DFT results

Formula & Case & Theory & Remark & Arrhenius activation energy of desorption of the gaseous product (250 °C) [eV] & Log10 of the rate constant of desorption of the gaseous product in s⁻¹ (250 °C) \\
\hline
a-SiO2 slab with 4.1 surface OH per nm² & reaction O-H* + Zr(NMe2)4 → O-Zr(NMe2)3* + HNMe2 (Zr(NMe2)4 = tetrakis(dimethylamido)zirconium) at a full inhibitor layer of (dimethylamino)trimethylsilane (bound by SiMe3(NMe2) + H* → SiC3H9* + C2H7N; 2.8 per nm²), less one molecule per cell,, 1.45 nm² cell, gas at 10 Pa & transition-state theory on rev-vdW-DF2//r2SCAN+rVV10 & not checked against measurements; one patch of a glass that a learned potential made; the slab has a lower form; with estimated vibrations & 0.63 & 11.3 \\